According to EAM (force field), monoclinic TaPt7 (C2/m) has a lowest optical phonon at the zone centre (negative if imaginary) of 53.38 cm⁻¹.

According to evGW@r2SCAN, InB3N2P2 (Pmm2) (+3% biaxial strain in the (010) plane) has an onset of strong absorption (10 per μm) of 1.207 eV, a reflectance at 589 nm of 32.89 %, a refractive index at 589 nm of 3.079, an extinction coefficient at 589 nm of 1.308, a refractive index at 193 nm of 2.359 and an extinction coefficient at 193 nm of 0.659.

According to LAK, orthorhombic Ba2SnTeS6 (Pmn21) has a calculated smallest direct gap of 1.262 eV.

According to DD-r2SCANH, triclinic C10H12N2O4 (P-1) has a calculated smallest direct gap of 6.850 eV.